First-principles data

r²SCAN-D4//ωB97X-D3(BJ) predicts that the gas-phase dissociative ionization e⁻ + Zr(iPr)Cl3 → ZrCl3⁺ + iPr + 2 e⁻ (remark: not checked against measurements) has a thermochemical threshold at 0 K of 10.26 eV.
B2GP-PLYP-D3(BJ)//ωB97X-D3(BJ) gives the gas-phase ion-pair formation e⁻ + GaH(OH) → Ga(OH)⁺ + H⁻ + e⁻ (remark: not checked against measurements) a thermochemical threshold at 0 K of 10.05 eV.